DFT results

With r2SCAN, we obtain for CaMg₅P₄ (space group P3̄m1, No. 164) a reciprocal of the direction-averaged inverse hole effective mass of 0.361 mₑ.

With HSE06, we obtain for CdZn3SeS2Te (space group Imm2) an E_form of -0.75 eV/atom.

Calculations on the (1 0 0) facet of MgSc₂Sn₂ (space group P4/mbm, No. 127) (film 11.1 angstroms in thickness) with r2SCAN+rVV10 yield a mean density of states in a window of roughly ±0.2 eV centred on E_F of 0.570 states/eV per atom.

With SevenNet-0 (machine-learned potential), we obtain for Zr₄Te₃Se (space group Pm, No. 6) an elastic-constant Debye temperature T_D of 257.9 K.